Simulation summary

At the r²SCAN+rVV10 level, monoclinic C6H7N3O (No. 15) shows an electron effective mass of 8.00 mₑ.